DFT results

- orthorhombic Au4AgGa (No. 65): HSE density of states within about 0.2 eV of the Fermi energy 0.248 states/eV per atom
- trigonal Pt2Ni3Si4 (No. 156): HSE (remark: doubtful: it relaxed to a cell whose proportions differ from the given one's by over 8%) density of states within about 0.2 eV of the Fermi energy 0.269 states/eV per atom
- KBiNb2O6 (I-42m): vdW-DF-C09 density of states within about 0.2 eV of the Fermi energy 0.344 states/eV per atom
- hexagonal MgVN2 (No. 194), keeping the MgMoN2 lattice: r²SCAN density of states within about 0.2 eV of the Fermi energy 0.167 states/eV per atom, spin polarization near EF -72.45 %, largest local magnetic moment (spin contribution) 0.983 μ_B
- tetragonal TaRhAu (No. 107): TPSS density of states within about 0.2 eV of the Fermi energy 0.590 states/eV per atom, average band velocity magnitude at EF 3.556 10⁵ m/s
- tetragonal Fe7Al (No. 139), (001) in-plane biaxial strain of +3.6%: HSE density of states within about 0.2 eV of the Fermi energy 0.470 states/eV per atom, spin polarization near EF -48.85 %, largest local magnetic moment (spin contribution) 2.921 μ_B
- Ta3Ir4Al (P4/mmm): r²SCAN density of states within about 0.2 eV of the Fermi energy 0.571 states/eV per atom
- rhombohedral Ta2WB6 (No. 166), +2% strain along the [11-20] axis, no transverse cell relaxation: LAK density of states within about 0.2 eV of the Fermi energy 0.349 states/eV per atom
- RbPrTe2 (R-3m): mBEEF density of states within about 0.2 eV of the Fermi energy 0.931 states/eV per atom, average band velocity magnitude at EF 1.130 10⁵ m/s, spin polarization near EF 99.80 %, largest local magnetic moment (spin contribution) 2.078 μ_B
- monoclinic Ni2Ag2Cu3Al3 (No. 8), at 12 gigapascals: GGA-PBEsol density of states within about 0.2 eV of the Fermi energy 0.365 states/eV per atom
- PtPdSi (Amm2), +3% uniaxial strain along [100]: r²SCAN density of states within about 0.2 eV of the Fermi energy 0.214 states/eV per atom, total energy per atom referenced to zero strain 3.132 meV per atom, σ (uniaxial, tension positive) 2.643 GPa
- TaTi5Co2 (P-4m2): r2SCAN-L density of states within about 0.2 eV of the Fermi energy 1.359 states/eV per atom
- ThSe2 (P4/nmm): GGA-PBEsol density of states within about 0.2 eV of the Fermi energy 0.223 states/eV per atom
- tetragonal YSc2SiC (No. 123): r²SCAN density of states within about 0.2 eV of the Fermi energy 0.449 states/eV per atom, VRH shear modulus G 82.40 GPa, Young's modulus (Voigt–Reuss–Hill average) 195.5 GPa, elastic stiffness c11 245.5 GPa, elastic stiffness c12 44.48 GPa, elastic stiffness c13 32.13 GPa
- C15 HfNi2 (No. 227): HSE density of states within about 0.2 eV of the Fermi energy 0.356 states/eV per atom, VRH shear modulus G 83.96 GPa, Young's modulus (Voigt–Reuss–Hill average) 219.1 GPa, elastic stiffness c11 292.5 GPa, elastic stiffness c12 134.7 GPa, elastic stiffness c44 87.51 GPa
- trigonal TaNbInC (No. 164): GGA-PBEsol density of states within about 0.2 eV of the Fermi energy 0.420 states/eV per atom, VRH shear modulus G 109.2 GPa, Young's modulus (Voigt–Reuss–Hill average) 272.4 GPa, elastic stiffness c11 321.3 GPa, elastic stiffness c12 88.36 GPa, elastic stiffness c13 125.8 GPa
- tetragonal YTi2S4I (No. 123): DFT-LDA density of states within about 0.2 eV of the Fermi energy 0.637 states/eV per atom
- Hf3TiCr2Si4 (Amm2), +2% uniaxial strain along [100], other dimensions held: GGA-PBEsol density of states within about 0.2 eV of the Fermi energy 0.548 states/eV per atom, total energy per atom referenced to zero strain 4.873 meV per atom, σ (uniaxial, tension positive) 5.015 GPa
- orthorhombic SrCuO2 (No. 63), shear strain of +3.38% between the [001] and [100] directions: GGA-PBEsol density of states within about 0.2 eV of the Fermi energy 0.170 states/eV per atom, total energy per atom referenced to zero strain 1.752 meV per atom, shear stress component 1.177 GPa
- CaLaMn4Ge4 (P4/mmm): TASK density of states within about 0.2 eV of the Fermi energy 0.511 states/eV per atom, spin polarization near EF -35.53 %, largest local magnetic moment (spin contribution) 3.756 μ_B
- tetragonal Co4Ni3Ga (No. 139), (001) in-plane biaxial strain of +1%: MS1 density of states within about 0.2 eV of the Fermi energy 0.571 states/eV per atom, spin polarization near EF -37.02 %, largest local magnetic moment (spin contribution) 1.791 μ_B
- tetragonal Ce2NiRh5B2 (No. 139): GGA-PBEsol (remark: doubtful) density of states within about 0.2 eV of the Fermi energy 1.616 states/eV per atom
- monoclinic SnBiTe3 (No. 11): GAM density of states within about 0.2 eV of the Fermi energy 0.441 states/eV per atom
- orthorhombic TiAgCoCu (No. 47): DFT-LDA density of states within about 0.2 eV of the Fermi energy 0.952 states/eV per atom, average band velocity magnitude at EF 2.503 10⁵ m/s
- GaSe (Fm-3m): GGA-PBEsol density of states within about 0.2 eV of the Fermi energy 0.400 states/eV per atom, average band velocity magnitude at EF 10.20 10⁵ m/s, relative energy vs. the I4/mmm polymorph 5.12 meV per atom
- rhombohedral Ta7W (No. 166): r²SCAN density of states within about 0.2 eV of the Fermi energy 1.124 states/eV per atom
- monoclinic Co4Ni3Ir (No. 10): PBEsol+SOC density of states within about 0.2 eV of the Fermi energy 1.196 states/eV per atom, largest local magnetic moment (spin contribution) 1.754 μ_B, largest orbital moment magnitude on any atom 0.081 μ_B
- hexagonal ZrTaGa4 (No. 191), keeping the ZrScGa4 lattice: r²SCAN density of states within about 0.2 eV of the Fermi energy 0.689 states/eV per atom
- MnAu3Ga (P21/m), spins alternating (010) planes: DFT-LDA density of states within about 0.2 eV of the Fermi energy 0.354 states/eV per atom, largest local magnetic moment (spin contribution) 3.773 μ_B
- hexagonal LaCu3Al2 (No. 191): MS-PBEl (remark: doubtful) density of states within about 0.2 eV of the Fermi energy 0.465 states/eV per atom
- monoclinic V5Al (No. 12): BEEF-vdW density of states within about 0.2 eV of the Fermi energy 1.397 states/eV per atom
- trigonal Zr2VS4Se2 (No. 156), at 6 gigapascals: HSE06+D3(BJ) density of states within about 0.2 eV of the Fermi energy 0.103 states/eV per atom, spin polarization near EF 11.85 %, largest local magnetic moment (spin contribution) 1.331 μ_B